Calculated properties

With rVV10, we obtain for indium replacing zirconium (InZr) (site 1 of 2) in trigonal HfZr2TiSe8 [P3m1] (1 in 8) a substitution energy of 3.61 eV.

With HSE06, we obtain for Mg substituting for In (site 1 of 2) in In2GaAlAs4 [P3m1] (1 in 8) a substitution energy of 0.21 eV.

With HSE06, we obtain for Mo substituting for Nb (next to 1 C and 4 N) in AlNbCN [P3m1] (1 in 12) a substitution energy of 1.41 eV.

With HSE06, we obtain for chlorine replacing selenium (ClSe) in tetragonal CaLa2Se4 [I-42d] (1 in 16) (remark: doubtful: it includes the strain energy of another functional's geometry) a substitution energy of 0.68 eV.

With r2SCAN, we obtain for nickel replacing cobalt (NiCo) (8-fold site) in rhombohedral FeCo4Ga3 [R-3m] (1 in 16) a substitution energy of -0.28 eV.

Calculations on indium replacing antimony (InSb) in hexagonal Ca5Sb3 [P6_3/mcm] (1 in 12) with r2SCAN yield a substitution energy of 1.86 eV.

With r²SCAN+D4, we obtain for nitrogen replacing oxygen (NO) in monoclinic Li2CuO2 [C2/m] (1 in 12) (remark: doubtful: it includes the strain energy of another functional's geometry) a substitution energy of 4.28 eV.

Calculations on sodium replacing palladium (NaPd) (site 1 of 2) in D022 NbPd3 (1 in 27) with r²SCAN-L (remark: doubtful: it includes the strain energy of another functional's geometry) yield a substitution energy of 1.88 eV.

Calculations on lead replacing molybdenum (Pb(Mo)) (next to 2 V and 6 W) in orthorhombic VW5Mo6 [Immm] (1 in 12) with r²SCAN+SOC (remark: doubtful: it includes the strain energy of another functional's geometry) yield a substitution energy of 3.10 eV.

With HSE06, we obtain for niobium replacing vanadium (Nb(V)) in tetragonal VSiSb [P4/nmm] (1 in 8) a substitution energy of -0.28 eV.

Calculations on zinc replacing tin (ZnSn) in trigonal IrSn [P-3m1] (1 in 18) with r²SCAN+rVV10 (remark: doubtful) yield a substitution energy of 1.36 eV.

With HSE06, we obtain for tellurium replacing copper (TeCu) in T′-La2CuO4 [I4/mmm] (1 in 5) a substitution energy of 0.02 eV.

Calculations on mercury replacing zinc (HgZn) in monoclinic Cu2ZnSiSTe3 [Cm] (1 in 4) with LDA (remark: doubtful: it includes the strain energy of another functional's geometry) yield a substitution energy of 0.64 eV.

Calculations on carbon replacing germanium (CGe) (site 8 of 8) in monoclinic Sn3Ge8Si [Cm] (1 in 24) with SCAN (remark: doubtful: it includes the strain energy of another functional's geometry) yield a substitution energy of 3.00 eV.

With r2SCAN, we obtain for germanium replacing aluminum (GeAl) in monoclinic CaAu8Al4 [C2/m] (1 in 8) a substitution energy of 1.42 eV.

With HSE06, we obtain for gallium replacing zinc (GaZn) (site 1 of 5) in trigonal CdZn5SSe5 [P3m1] (1 in 15) (remark: doubtful: it includes the strain energy of another functional's geometry) a substitution energy of 1.65 eV.

Calculations on Sb substituting for Te (6-fold site) in Bi2Te3-type In2Te3 [R-3m] (1 in 21) with SG4 (remark: doubtful: it includes the strain energy of another functional's geometry) yield a substitution energy of 0.62 eV.

Calculations on Zn substituting for Al (site 2 of 3) in In2GaAl3As6 [P1] (1 in 12) with PET-OMAD-S (machine-learned potential) yield a substitution energy of 0.74 eV.

With optB88-vdW, we obtain for bismuth replacing antimony (BiSb) in filled skutterudite SrRu4Sb12 (1 in 24) (remark: doubtful: it includes the strain energy of another functional's geometry) a substitution energy of 0.40 eV.

With TM, we obtain for cadmium replacing aluminum (CdAl) in γ-TiAl [P4/mmm] (1 in 16) (remark: doubtful: it includes the strain energy of another functional's geometry) a substitution energy of 0.98 eV.

With AM05, we obtain for gallium replacing aluminum (GaAl) (site 1 of 3) in tetragonal AgAl5 [P4/mmm] (1 in 20) (remark: doubtful: it includes the strain energy of another functional's geometry) a substitution energy of 0.04 eV.

Calculations on aluminum replacing tin (AlSn) in monoclinic Sn2Si3C2Ge3 [C2] (1 in 6) with PBEsol yield a substitution energy of -0.37 eV.

With HSE06, we obtain for bismuth replacing tin (BiSn) in hexagonal ZrRhSn [P-62c] (1 in 12) a substitution energy of 0.81 eV.

Calculations on Ti substituting for Sc in ScRhGe [Pnma] (1 in 8) with PBEsol yield a substitution energy of 0.76 eV.

Calculations on indium replacing lead (InPb) in cubic Pb2TiNbO6 [Fm-3m] (1 in 8) with PBEsol yield a substitution energy of -0.05 eV.

With r2SCAN, we obtain for Nb substituting for Ge in thortveitite-type Sc2Ge2O7 [C2/m] (1 in 6) a substitution energy of -1.57 eV.

With HSE06, we obtain for a substitutional zirconium impurity (ZrRu) in Ru (1 in 36) a substitution energy of -0.40 eV.

Calculations on thallium replacing indium (TlIn) in tetragonal In2SbBi [P-4m2] (1 in 16) with r²SCAN+D4 yield a substitution energy of 0.60 eV.

Calculations on Cd substituting for In (site 2 of 2) in Mg5In4Ga [P4/mmm] (1 in 16) with PBEsol yield a substitution energy of 0.05 eV.

Calculations on rhenium replacing magnesium (ReMg) in MgO (1 in 27) with LDA (remark: doubtful: it includes the strain energy of another functional's geometry) yield a substitution energy of 7.93 eV.

With optB88-vdW, we obtain for phosphorus replacing oxygen (PO) (2-fold site) in pyrochlore In2Ge2O7 (1 in 28) (remark: doubtful: it includes the strain energy of another functional's geometry) a substitution energy of 6.33 eV.

With optB88-vdW, we obtain for mercury replacing indium (HgIn) in monoclinic Ca2Zn3In [Cm] (1 in 4) (remark: doubtful: it includes the strain energy of another functional's geometry) a substitution energy of -0.32 eV.